{"compound": "amorphous ternary oxide containing indium and gallium in a mole ratio of 1 to 1", "system": "O atom (bonded to 1 In and 2 Ga; 3.14 Å from the defect) at an O vacancy holding one H (charge +1; as H on metal; the missing O was bonded to 1 In and 2 Ga; nearest metals Ga at 1.9 Å, In at 2.3 Å, Ga at 2.8 Å, In at 3.5 Å and In at 3.6 Å)", "method": "r2SCAN meta-GGA", "remark": "not checked against measurements; a learned potential made the glass; without the cell's charged background, about 0.2 eV higher per unit of positive charge; with the core hole its sign may differ", "initial-state O 1s core-level binding energy shift relative to the O average in the defect-free film [eV]": -0.59, "initial-state O 1s core-level binding energy shift relative to the same atom in the defect-free structure [eV]": -0.16}
{"compound": "amorphous ternary oxide containing indium and zinc in a mole ratio of 1 to 5", "system": "O atom (bonded to 2 In and 2 Zn; 3.75 Å from the defect) at interstitial H (charge +1; as a hydroxyl; nearest metals Zn at 2.4 Å, Zn at 2.5 Å, Zn at 2.5 Å, Zn at 2.6 Å and In at 2.7 Å)", "method": "r2SCAN meta-GGA", "remark": "not checked against measurements; a learned potential made the glass; without the cell's charged background, about 0.2 eV higher per unit of positive charge; with the core hole its sign may differ", "initial-state O 1s core-level binding energy shift relative to the O average in the defect-free film [eV]": 0.01, "initial-state O 1s core-level binding energy shift relative to the same atom in the defect-free structure [eV]": -0.03}
{"compound": "amorphous ternary oxide containing gallium and zinc in a mole ratio of 1 to 5", "system": "O atom (bonded to 2 Ga and 1 Zn; 3.49 Å from the defect) at an O vacancy holding one H (charge -1; as H on metal; the missing O was bonded to 1 Ga and 3 Zn; nearest metals Zn at 1.6 Å, Zn at 2.2 Å, Zn at 2.2 Å, Ga at 2.3 Å and Zn at 3.3 Å)", "method": "r2SCAN meta-GGA", "remark": "not checked against measurements; a learned potential made the glass; it may ionize in a larger cell; metals trap two of the electrons, and in HSE06 such forms are almost never as stable as charge +1; without the cell's charged background, about 0.2 eV higher per unit of positive charge; with the core hole its sign may differ", "initial-state O 1s core-level binding energy shift relative to the O average in the defect-free film [eV]": 0.26, "initial-state O 1s core-level binding energy shift relative to the same atom in the defect-free structure [eV]": 0.25}
{"compound": "amorphous In-Ga-Zn oxide (In:Ga:Zn = 3:1:2)", "system": "O atom (bonded to 3 In; 3.93 Å from the defect) at interstitial H (charge -1; as H on metal; nearest metals Zn at 1.7 Å, In at 1.9 Å, In at 2.2 Å, In at 2.8 Å and In at 3.2 Å)", "method": "r2SCAN meta-GGA", "remark": "not checked against measurements; a learned potential made the glass; usually not the lowest form at this charge; without the cell's charged background, about 0.2 eV higher per unit of positive charge; with the core hole its sign may differ", "initial-state O 1s core-level binding energy shift relative to the O average in the defect-free film [eV]": -0.37, "initial-state O 1s core-level binding energy shift relative to the same atom in the defect-free structure [eV]": -0.01}
{"compound": "amorphous ternary oxide containing indium and zinc in a mole ratio of 1 to 1", "system": "O atom (bonded to 3 In; 2.43 Å from the defect) at an O vacancy (charge +2; the missing O was bonded to 4 In; nearest metals In at 2.6 Å, In at 2.7 Å, In at 2.7 Å, In at 2.8 Å and Zn at 3.4 Å)", "method": "r2SCAN meta-GGA", "remark": "not checked against measurements; a learned potential made the glass; includes a lasting rearrangement of the glass; without the cell's charged background, about 0.2 eV higher per unit of positive charge; with the core hole its sign may differ", "initial-state O 1s core-level binding energy shift relative to the O average in the defect-free film [eV]": 0.27, "initial-state O 1s core-level binding energy shift relative to the same atom in the defect-free structure [eV]": 0.40}
{"compound": "amorphous ternary oxide containing indium and gallium in a mole ratio of 1 to 2", "system": "O atom (neighbours Ga at 1.86 Å (which has 4 O), Ga at 1.87 Å (4 O), In at 2.10 Å (4 O)), undefected host, quenched structure no. 7", "method": "r2SCAN meta-GGA", "remark": "not checked against measurements; a learned potential made the glass", "initial-state O 1s core-level binding energy shift relative to the O average in the defect-free film [eV]": 0.12}
{"compound": "amorphous 1:3:6 indium-gallium-zinc oxide", "system": "O atom (bonded to 4 Zn; 2.52 Å from the defect) at an O vacancy (charge 0; the missing O was bonded to 1 Ga and 2 Zn; nearest metals Zn at 1.3 Å, Ga at 1.6 Å, Ga at 2.8 Å, Zn at 2.9 Å and Zn at 3.4 Å)", "method": "r2SCAN meta-GGA", "remark": "not checked against measurements; a learned potential made the glass; with the core hole its sign may differ", "initial-state O 1s core-level binding energy shift relative to the O average in the defect-free film [eV]": -0.08, "initial-state O 1s core-level binding energy shift relative to the same atom in the defect-free structure [eV]": -0.08}
{"compound": "amorphous ternary oxide containing gallium and zinc in a mole ratio of 1 to 1", "system": "O atom (bonded to 2 Ga and 1 Zn; 3.55 Å from the defect) at an O vacancy (charge 0; the missing O was bonded to 1 Ga and 3 Zn; nearest metals Zn at 1.5 Å, Zn at 1.6 Å, Zn at 1.9 Å, Ga at 1.9 Å and Zn at 3.7 Å)", "method": "r2SCAN meta-GGA", "remark": "not checked against measurements; a learned potential made the glass; with the core hole its sign may differ", "initial-state O 1s core-level binding energy shift relative to the O average in the defect-free film [eV]": 0.09, "initial-state O 1s core-level binding energy shift relative to the same atom in the defect-free structure [eV]": -0.09}
{"compound": "amorphous 2:1:3 indium-gallium-zinc oxide", "system": "O atom (bonded to 1 In, 1 Ga and 2 Zn; 2.98 Å from the defect) at an O vacancy holding two H (charge 0; as two H on metals; the missing O was bonded to 3 In and 1 Zn; nearest metals In at 2.0 Å, In at 2.1 Å, Zn at 2.5 Å, In at 2.6 Å and Zn at 3.2 Å)", "method": "r2SCAN meta-GGA", "remark": "not checked against measurements; a learned potential made the glass; with the core hole its sign may differ", "initial-state O 1s core-level binding energy shift relative to the O average in the defect-free film [eV]": 0.06, "initial-state O 1s core-level binding energy shift relative to the same atom in the defect-free structure [eV]": 0.15}
{"compound": "amorphous In-Ga-Zn oxide (In:Ga:Zn = 1:2:1)", "system": "O atom (bonded to 1 In, 2 Ga and 1 Zn; 2.84 Å from the defect) at an O vacancy holding one H (charge -1; as H on metal; the missing O was bonded to 1 In, 1 Ga and 1 Zn; nearest metals In at 1.6 Å, Zn at 1.9 Å, Ga at 2.1 Å, Ga at 3.1 Å and Ga at 3.3 Å)", "method": "r2SCAN meta-GGA", "remark": "not checked against measurements; a learned potential made the glass; it may ionize in a larger cell; metals trap two of the electrons, and in HSE06 such forms are almost never as stable as charge +1; includes a lasting rearrangement of the glass; without the cell's charged background, about 0.2 eV higher per unit of positive charge; with the core hole its sign may differ", "initial-state O 1s core-level binding energy shift relative to the O average in the defect-free film [eV]": 0.43, "initial-state O 1s core-level binding energy shift relative to the same atom in the defect-free structure [eV]": 0.15}
{"compound": "amorphous 3:2:1 indium-gallium-zinc oxide", "system": "O atom (bonded to 3 In; 3.19 Å from the defect) at interstitial H (charge +1; as a hydroxyl; nearest metals Ga at 2.5 Å, In at 2.6 Å, Ga at 2.6 Å, In at 2.7 Å and In at 2.8 Å)", "method": "r2SCAN meta-GGA", "remark": "not checked against measurements; a learned potential made the glass; without the cell's charged background, about 0.2 eV higher per unit of positive charge; with the core hole its sign may differ", "initial-state O 1s core-level binding energy shift relative to the O average in the defect-free film [eV]": -0.94, "initial-state O 1s core-level binding energy shift relative to the same atom in the defect-free structure [eV]": 0.22}
{"compound": "amorphous 5:1:6 indium-gallium-zinc oxide", "system": "O atom (neighbours Zn at 1.92 Å (which has 4 O), Zn at 1.96 Å (4 O), Zn at 2.01 Å (4 O), Ga at 2.10 Å (3 O); 3.09 Å from the defect) at an O vacancy holding one H (charge -1; as H on metal; the missing O was bonded to 2 In and 1 Ga; nearest metals Ga at 1.6 Å, In at 1.7 Å, In at 2.4 Å, Zn at 3.3 Å and Zn at 3.7 Å)", "method": "r2SCAN meta-GGA", "remark": "not checked against measurements; a learned potential made the glass; it may ionize in a larger cell; metals trap two of the electrons, and in HSE06 such forms are almost never as stable as charge +1; without the cell's charged background, about 0.2 eV higher per unit of positive charge; with the core hole its sign may differ", "initial-state O 1s core-level binding energy shift relative to the O average in the defect-free film [eV]": 0.26, "initial-state O 1s core-level binding energy shift relative to the same atom in the defect-free structure [eV]": -0.39}
{"compound": "amorphous 1:4:1 indium-gallium-zinc oxide", "system": "O atom (neighbours Ga at 1.81 Å (which has 4 O), Zn at 1.89 Å (4 O), Zn at 1.98 Å (5 O)), undefected host, quenched structure no. 5", "method": "r2SCAN meta-GGA", "remark": "not checked against measurements; a learned potential made the glass", "initial-state O 1s core-level binding energy shift relative to the O average in the defect-free film [eV]": -0.44}
{"compound": "amorphous 1:1:4 indium-gallium-zinc oxide", "system": "O atom (bonded to 1 In, 1 Ga and 1 Zn; 3.72 Å from the defect) at an O vacancy with one H 3.4 Å away (charge -1; as H on metal; the missing O was bonded to 1 Ga and 2 Zn; the metals nearest to the vacant site are Zn at 1.6 Å, Zn at 1.7 Å, Zn at 2.1 Å, Zn at 2.2 Å and Zn at 3.3 Å)", "method": "r2SCAN meta-GGA", "remark": "not checked against measurements; a learned potential made the glass; it may ionize in a larger cell; metals trap two of the electrons, and in HSE06 such forms are almost never as stable as charge +1; includes a lasting rearrangement of the glass; without the cell's charged background, about 0.2 eV higher per unit of positive charge; with the core hole its sign may differ", "initial-state O 1s core-level binding energy shift relative to the O average in the defect-free film [eV]": -0.16, "initial-state O 1s core-level binding energy shift relative to the same atom in the defect-free structure [eV]": 0.05}
{"compound": "amorphous Ga2O3", "system": "O atom (bonded to 2 Ga; 3.32 Å from the defect) at an O vacancy holding one H (charge +1; as H on metal; the missing O was bonded to 3 Ga; nearest metals Ga at 1.7 Å, Ga at 1.9 Å, Ga at 2.3 Å, Ga at 3.0 Å and Ga at 3.7 Å)", "method": "r2SCAN meta-GGA", "remark": "not checked against measurements; a learned potential made the glass; without the cell's charged background, about 0.2 eV higher per unit of positive charge; with the core hole its sign may differ", "initial-state O 1s core-level binding energy shift relative to the O average in the defect-free film [eV]": -0.51, "initial-state O 1s core-level binding energy shift relative to the same atom in the defect-free structure [eV]": 0.23}
{"compound": "amorphous Ga-Zn oxide (Ga:Zn = 2:1)", "system": "O atom (bonded to 1 Ga and 2 Zn; 3.15 Å from the defect) at an O vacancy holding one H (charge +1; as H on metal; the missing O was bonded to 2 Ga and 1 Zn; nearest metals Ga at 1.7 Å, Zn at 3.0 Å, Ga at 3.0 Å, Ga at 3.2 Å and Ga at 3.5 Å)", "method": "r2SCAN meta-GGA", "remark": "not checked against measurements; a learned potential made the glass; includes a lasting rearrangement of the glass; without the cell's charged background, about 0.2 eV higher per unit of positive charge; with the core hole its sign may differ", "initial-state O 1s core-level binding energy shift relative to the O average in the defect-free film [eV]": -0.19, "initial-state O 1s core-level binding energy shift relative to the same atom in the defect-free structure [eV]": 0.60}
{"compound": "amorphous 3:1:1 indium-gallium-zinc oxide", "system": "O atom (bonded to 1 In, 1 Ga and 1 Zn; 3.22 Å from the defect) at an O vacancy holding one H (charge -1; as H on metal; the missing O was bonded to 4 In; nearest metals In at 2.1 Å, In at 2.1 Å, In at 2.5 Å, In at 2.6 Å and In at 2.8 Å)", "method": "r2SCAN meta-GGA", "remark": "not checked against measurements; a learned potential made the glass; it may ionize in a larger cell; metals trap two of the electrons, and in HSE06 such forms are almost never as stable as charge +1; without the cell's charged background, about 0.2 eV higher per unit of positive charge; with the core hole its sign may differ", "initial-state O 1s core-level binding energy shift relative to the O average in the defect-free film [eV]": 0.08, "initial-state O 1s core-level binding energy shift relative to the same atom in the defect-free structure [eV]": -0.09}
{"compound": "amorphous 1:3:2 indium-gallium-zinc oxide", "system": "O atom (bonded to 1 In, 1 Ga and 1 Zn; 3.98 Å from the defect) at interstitial H (charge -1; as H on metal; nearest metals Zn at 1.6 Å, Ga at 1.9 Å, Ga at 2.7 Å, Zn at 2.7 Å and Zn at 3.6 Å)", "method": "r2SCAN meta-GGA", "remark": "not checked against measurements; a learned potential made the glass; usually not the lowest form at this charge; without the cell's charged background, about 0.2 eV higher per unit of positive charge; with the core hole its sign may differ", "initial-state O 1s core-level binding energy shift relative to the O average in the defect-free film [eV]": -0.27, "initial-state O 1s core-level binding energy shift relative to the same atom in the defect-free structure [eV]": -0.12}
{"compound": "amorphous ternary oxide containing indium and gallium in a mole ratio of 1 to 5", "system": "O atom (bonded to 1 In and 2 Ga; to 3 Ga without the defect; 2.69 Å from the defect) at an O vacancy holding one H (charge -1; as H on metal; the missing O was bonded to 1 In and 2 Ga; nearest metals In at 1.9 Å, Ga at 2.0 Å, Ga at 2.8 Å, Ga at 3.5 Å and Ga at 3.6 Å)", "method": "r2SCAN meta-GGA", "remark": "not checked against measurements; a learned potential made the glass; it may ionize in a larger cell; metals trap two of the electrons, and in HSE06 such forms are almost never as stable as charge +1; without the cell's charged background, about 0.2 eV higher per unit of positive charge; with the core hole its sign may differ", "initial-state O 1s core-level binding energy shift relative to the O average in the defect-free film [eV]": -0.38, "initial-state O 1s core-level binding energy shift relative to the same atom in the defect-free structure [eV]": -0.78}
{"compound": "amorphous 1:1:2 indium-gallium-zinc oxide", "system": "O atom (bonded to 2 Ga and 1 Zn; 3.39 Å from the defect) at an O vacancy holding one H (charge +1; as H on metal; the missing O was bonded to 2 Ga and 1 Zn; nearest metals Ga at 1.8 Å, Zn at 2.2 Å, Ga at 2.9 Å, Zn at 3.1 Å and Zn at 3.2 Å)", "method": "r2SCAN meta-GGA", "remark": "not checked against measurements; a learned potential made the glass; includes a lasting rearrangement of the glass; without the cell's charged background, about 0.2 eV higher per unit of positive charge; with the core hole its sign may differ", "initial-state O 1s core-level binding energy shift relative to the O average in the defect-free film [eV]": 0.03, "initial-state O 1s core-level binding energy shift relative to the same atom in the defect-free structure [eV]": 0.22}
{"compound": "amorphous InGaZnO₄ quenched at 270 K/ps", "system": "O atom (bonded to 1 In, 1 Ga and 1 Zn; 2.74 Å from the defect) at two interstitial H from a split H2 (charge 0; as one H on metal and a hydroxyl; the metals nearest to either H are Zn at 1.7 Å, In at 2.1 Å, Zn at 2.5 Å, Zn at 2.5 Å and In at 2.7 Å)", "method": "r2SCAN meta-GGA", "remark": "not checked against measurements; a learned potential made the glass; with the core hole its sign may differ", "initial-state O 1s core-level binding energy shift relative to the O average in the defect-free film [eV]": 0.01, "initial-state O 1s core-level binding energy shift relative to the same atom in the defect-free structure [eV]": -0.35}
{"compound": "amorphous In-Zn oxide (In:Zn = 1:2)", "system": "O atom (bonded to 1 In and 3 Zn; 2.54 Å from the defect) at interstitial H (charge -1; as H on metal; nearest metals In at 1.9 Å, Zn at 2.0 Å, In at 2.2 Å, In at 3.2 Å and In at 3.2 Å)", "method": "r2SCAN meta-GGA", "remark": "not checked against measurements; a learned potential made the glass; usually not the lowest form at this charge; without the cell's charged background, about 0.2 eV higher per unit of positive charge; with the core hole its sign may differ", "initial-state O 1s core-level binding energy shift relative to the O average in the defect-free film [eV]": -0.17, "initial-state O 1s core-level binding energy shift relative to the same atom in the defect-free structure [eV]": -0.19}
{"compound": "amorphous In-Ga oxide (In:Ga = 2:1)", "system": "O atom (bonded to 2 In and 1 Ga; 3.10 Å from the defect) at an O vacancy holding one H (charge +1; as H on metal; the missing O was bonded to 1 In and 2 Ga; nearest metals Ga at 1.8 Å, Ga at 2.0 Å, In at 2.6 Å, In at 3.3 Å and In at 3.3 Å)", "method": "r2SCAN meta-GGA", "remark": "not checked against measurements; a learned potential made the glass; without the cell's charged background, about 0.2 eV higher per unit of positive charge; with the core hole its sign may differ", "initial-state O 1s core-level binding energy shift relative to the O average in the defect-free film [eV]": 0.34, "initial-state O 1s core-level binding energy shift relative to the same atom in the defect-free structure [eV]": 0.14}
{"compound": "amorphous ternary oxide containing indium and zinc in a mole ratio of 2 to 1", "system": "O atom (bonded to 4 In; 2.93 Å from the defect) at an O vacancy (charge +2; the missing O was bonded to 1 In and 3 Zn; nearest metals Zn at 1.8 Å, Zn at 2.0 Å, In at 2.7 Å, Zn at 2.7 Å and In at 3.3 Å)", "method": "r2SCAN meta-GGA", "remark": "not checked against measurements; a learned potential made the glass; without the cell's charged background, about 0.2 eV higher per unit of positive charge; with the core hole its sign may differ", "initial-state O 1s core-level binding energy shift relative to the O average in the defect-free film [eV]": 0.50, "initial-state O 1s core-level binding energy shift relative to the same atom in the defect-free structure [eV]": 0.42}
{"compound": "amorphous 10:1:1 indium-gallium-zinc oxide", "system": "O atom (bonded to 4 In; 3.47 Å from the defect) at interstitial H (charge -1; as H on metal; nearest metals In at 1.7 Å, Zn at 2.2 Å, Ga at 3.0 Å, In at 3.1 Å and In at 3.5 Å)", "method": "r2SCAN meta-GGA", "remark": "not checked against measurements; a learned potential made the glass; usually not the lowest form at this charge; includes a lasting rearrangement of the glass; without the cell's charged background, about 0.2 eV higher per unit of positive charge; with the core hole its sign may differ", "initial-state O 1s core-level binding energy shift relative to the O average in the defect-free film [eV]": 0.00, "initial-state O 1s core-level binding energy shift relative to the same atom in the defect-free structure [eV]": 0.13}
{"compound": "amorphous 5:1:3 indium-gallium-zinc oxide", "system": "O atom (bonded to 2 In and 1 Ga; 2.68 Å from the defect) at interstitial H (charge -1; as a hydroxyl; nearest metals Zn at 2.6 Å, In at 2.6 Å, Ga at 2.6 Å, Zn at 2.6 Å and Ga at 2.7 Å)", "method": "r2SCAN meta-GGA", "remark": "not checked against measurements; a learned potential made the glass; it may ionize in a larger cell; metals trap two of the electrons, and in HSE06 such forms are almost never as stable as charge +1; includes a lasting rearrangement of the glass; without the cell's charged background, about 0.2 eV higher per unit of positive charge; with the core hole its sign may differ", "initial-state O 1s core-level binding energy shift relative to the O average in the defect-free film [eV]": -0.47, "initial-state O 1s core-level binding energy shift relative to the same atom in the defect-free structure [eV]": -0.64}
{"compound": "amorphous ternary oxide containing gallium and zinc in a mole ratio of 1 to 2", "system": "O atom (bonded to 1 Ga and 2 Zn; 2.62 Å from the defect) at interstitial H (charge -1; as H on metal; nearest metals Ga at 1.7 Å, Zn at 1.7 Å, Ga at 2.6 Å, Zn at 2.9 Å and Zn at 3.3 Å)", "method": "r2SCAN meta-GGA", "remark": "not checked against measurements; a learned potential made the glass; usually not the lowest form at this charge; without the cell's charged background, about 0.2 eV higher per unit of positive charge; with the core hole its sign may differ", "initial-state O 1s core-level binding energy shift relative to the O average in the defect-free film [eV]": -0.25, "initial-state O 1s core-level binding energy shift relative to the same atom in the defect-free structure [eV]": -0.05}
{"compound": "amorphous-phase In₂O₃", "system": "O atom (bonded to 4 In; 3.10 Å from the defect) at an O vacancy (charge +2; the missing O was bonded to 3 In; nearest metals In at 2.2 Å, In at 2.3 Å, In at 2.4 Å, In at 3.1 Å and In at 3.2 Å)", "method": "r2SCAN meta-GGA", "remark": "not checked against measurements; a learned potential made the glass; without the cell's charged background, about 0.2 eV higher per unit of positive charge; with the core hole its sign may differ", "initial-state O 1s core-level binding energy shift relative to the O average in the defect-free film [eV]": 0.48, "initial-state O 1s core-level binding energy shift relative to the same atom in the defect-free structure [eV]": 0.12}
{"compound": "amorphous ternary oxide containing indium and gallium in a mole ratio of 3 to 1", "system": "O atom (bonded to 4 In; 2.28 Å from the defect) at interstitial H (charge -1; as H on metal; nearest metals In at 1.7 Å, In at 2.0 Å, In at 3.0 Å, In at 3.3 Å and In at 3.4 Å)", "method": "r2SCAN meta-GGA", "remark": "not checked against measurements; a learned potential made the glass; usually not the lowest form at this charge; without the cell's charged background, about 0.2 eV higher per unit of positive charge; with the core hole its sign may differ", "initial-state O 1s core-level binding energy shift relative to the O average in the defect-free film [eV]": 0.06, "initial-state O 1s core-level binding energy shift relative to the same atom in the defect-free structure [eV]": -0.20}
{"compound": "amorphous 4:1:1 indium-gallium-zinc oxide", "system": "O atom (bonded to 3 In; 3.16 Å from the defect) at an O vacancy (charge +2; the missing O was bonded to 4 In; nearest metals In at 2.2 Å, In at 2.4 Å, In at 2.5 Å, In at 2.7 Å and In at 3.6 Å)", "method": "r2SCAN meta-GGA", "remark": "not checked against measurements; a learned potential made the glass; without the cell's charged background, about 0.2 eV higher per unit of positive charge; with the core hole its sign may differ", "initial-state O 1s core-level binding energy shift relative to the O average in the defect-free film [eV]": 0.44, "initial-state O 1s core-level binding energy shift relative to the same atom in the defect-free structure [eV]": 0.33}
{"compound": "amorphous ternary oxide containing gallium and zinc in a mole ratio of 5 to 1", "system": "O atom (bonded to 3 Ga; 3.45 Å from the defect) at interstitial H (charge -1; as a hydroxyl; nearest metals Zn at 2.5 Å, Ga at 2.5 Å, Ga at 2.6 Å, Ga at 2.6 Å and Ga at 2.8 Å)", "method": "r2SCAN meta-GGA", "remark": "not checked against measurements; a learned potential made the glass; metals trap two of the electrons; without the cell's charged background, about 0.2 eV higher per unit of positive charge; with the core hole its sign may differ", "initial-state O 1s core-level binding energy shift relative to the O average in the defect-free film [eV]": -0.23, "initial-state O 1s core-level binding energy shift relative to the same atom in the defect-free structure [eV]": 0.05}
{"compound": "amorphous 2:1:2 indium-gallium-zinc oxide", "system": "O atom (bonded to 1 In and 2 Ga; 2.99 Å from the defect) at interstitial H (charge -1; as H on metal; nearest metals Ga at 1.6 Å, Ga at 1.9 Å, Zn at 3.1 Å, In at 3.1 Å and Ga at 3.4 Å)", "method": "r2SCAN meta-GGA", "remark": "not checked against measurements; a learned potential made the glass; usually not the lowest form at this charge; includes a lasting rearrangement of the glass; without the cell's charged background, about 0.2 eV higher per unit of positive charge; with the core hole its sign may differ", "initial-state O 1s core-level binding energy shift relative to the O average in the defect-free film [eV]": 0.31, "initial-state O 1s core-level binding energy shift relative to the same atom in the defect-free structure [eV]": -0.24}